Computed values

B3LYP-D4/C-PCM predicts that the first intermediate in the cleavage of the Si–Ge bond of the SiGe cluster model SiH2(GeH3)-GeH3 by HF2⁻ in water (no further explicit waters, etchant at 1 mol/L, associative path; at this point: adduct) has a r(Si–Ge_leaving) of 2.394 Å, a new Si–F bond length of 1.768 Å and a ∠(new bond, bond to LG) of 95 deg. B3LYP-D4/C-PCM predicts that the third transition state of the Si-Ge bond rupture mechanism in the wet etching of SiGe by aqueous OH⁻ (cluster model Si(GeH3)(OH)F-GeH3) (3 further explicit waters, etchant at 1 mol/L, associative path; at this point: H transfer) has a r(Si–Ge_leaving) of 4.155 Å and an imaginary frequency magnitude of 1334 cm^-1. B3LYP-D4/C-PCM gives the third transition state of the Si-Ge bond rupture mechanism in the wet etching of SiGe by aqueous HF2⁻ (cluster model Si(GeH3)(OH)2-GeH3) (4 further explicit waters, etchant at 1 mol/L, associative path; at this point: 2 H transfers) a r(Si–Ge_leaving) of 4.156 Å and an imaginary frequency magnitude of 1317 cm^-1. B3LYP-D4/C-PCM predicts that TS1 for Si–Ge cleavage by HF in the SiGe cluster model Si(GeH3)(OH)2-GeH3 in aqueous solution (1 further explicit water, etchant at 1 mol/L, associative path; at this point: Si-F forms and 2 H transfers) has a r(Si–Ge_leaving) of 2.392 Å, an imaginary frequency magnitude of 141 cm^-1, an incipient Si–F bond length of 1.949 Å and a bond angle between the attacking and departing groups of 83 deg. B3LYP-D4/C-PCM gives the transition state for hydrolytic cleavage of the Si-Ge bond of the Si(GeH3)3-GeH3 cluster of SiGe under acid attack by H3O⁺ in water (3 further explicit waters, etchant at 1 mol/L, direct path with no adduct; at this point: Si-O forms, Si-Ge breaks and 2 H transfers) a r(Si–Ge_leaving) of 3.395 Å, an imaginary frequency magnitude of 102 cm^-1, an incipient Si–O bond length of 1.831 Å and a bond angle between the attacking and departing groups of 173 deg. B3LYP-D4/C-PCM predicts that the second intermediate in the aqueous cleavage of the Si-Ge bond of SiH2(GeH3)-GeH3 (a cluster model of SiGe) by OH⁻ (1 further explicit water, etchant at 1 mol/L, associative path; at this point: with the bond broken and a new group on the center) has a r(Si–Ge_leaving) of 4.098 Å, a new Si–O bond length of 1.657 Å and a ∠(new bond, bond to LG) of 89 deg. B3LYP-D4/C-PCM gives the third transition state in the aqueous cleavage of the Si-Ge bond of SiH2-Ge on an edge of a ten-atom cage cut from silicon and capped with H, as on a (100) face, with Si elsewhere (a cluster model of SiGe) by F⁻ (3 further explicit waters, etchant at 1 mol/L, associative path; at this point: Si-O forms and H transfer) a r(Si–Ge_leaving) of 4.253 Å, an imaginary frequency magnitude of 1489 cm^-1, an incipient Si–O bond length of 1.954 Å and a bond angle between the attacking and departing groups of 42 deg. B3LYP-D4/C-PCM predicts that the first intermediate in the aqueous cleavage of the Si-Ge bond of SiH2-Ge on an edge of a ten-atom cage cut from silicon and capped with H, as on a (100) face, with Si elsewhere (a cluster model of SiGe) by HF2⁻ (3 further explicit waters, etchant at 1 mol/L, associative path; at this point: adduct) has a r(Si–Ge_leaving) of 2.550 Å, a new Si–F bond length of 1.898 Å and a ∠(new bond, bond to LG) of 173 deg.